First-principles data

Task: estimate the r2SCAN result for the coincidence interface of Si-terminated CoSi2(111) with N-terminated WC-type TaN(0001) (7:12 lattice match, 10.9° rotation, strains of -2.2% and -2.2% in TaN) (remark: an idealized interface; a lower structure may exist; the clean interface may be only metastable).
Answer: shortest Co-N distance across the interface 2.03 Å, shortest Co-Ta distance across the interface 3.08 Å, shortest Si-N distance across the interface 1.70 Å and shortest Si-Ta distance across the interface 2.53 Å